r²SCAN gives CaMgTi2O6 (space group P42mc) a net magnetic moment μ of 0.00 μB per atom. r²SCAN gives Ti6Tl2O (space group I4/mmm) a net magnetic moment μ of 0.00 μB per atom. r2SCAN+rVV10 predicts that TbAs3Se6 (space group P2_1/m) (remark: 4f moments left out) has a net magnetic moment μ of 0.00 μB per atom. HSE06 predicts that LaPa2O6 (space group P-3m1) (remark: the magnetic order is undecided) has a net magnetic moment μ of 0.11 μB per atom. B3LYP predicts that GeSi15S32 (space group I-4) has a net magnetic moment μ of 0.00 μB per atom. r²SCAN gives LiDy4Se5 (space group I4/m) (remark: 4f moments left out) a net magnetic moment μ of 0.00 μB per atom. r²SCAN gives chromium(VI) oxide (space group Ama2) a net magnetic moment μ of 0.00 μB per atom. r2SCAN+rVV10 predicts that MgRh3In3 (space group R-3m) has a net magnetic moment μ of 0.07 μB per atom. r²SCAN gives Ca7ZnSc16Se32 (space group C2/m) a net magnetic moment μ of 0.00 μB per atom. r²SCAN predicts that Ca2RhZn (space group P21/m) has a net magnetic moment μ of 0.00 μB per atom. LDA predicts that Zr15GaSi16 (space group C2) has a net magnetic moment μ of 0.00 μB per atom. r²SCAN gives K2ZnO2 (space group Ibam) a net magnetic moment μ of 0.00 μB per atom. r²SCAN gives Sc3ZrBN3 (space group Pm-3m) a net magnetic moment μ of 0.00 μB per atom. r²SCAN gives TaNb4C4 (space group Cm) a net magnetic moment μ of 0.00 μB per atom. r²SCAN predicts that ZnGaPS (space group P3m1) has a net magnetic moment μ of 0.00 μB per atom. r2SCAN+rVV10 gives CuNb2Te4 (space group P2_1/m) a net magnetic moment μ of 0.00 μB per atom.